Computed values

Crystal; Symmetry; Theory; Remark; Zr6MnZn5–Hf6MnZn5 mixing energy (Immm endmembers as reference) [meV atom⁻¹]
Hf-Zr-Mn-Zn compound Hf4Zr2MnZn5; #8; HSE12; doubtful: it includes the strain energy of another functional's geometry; 0.193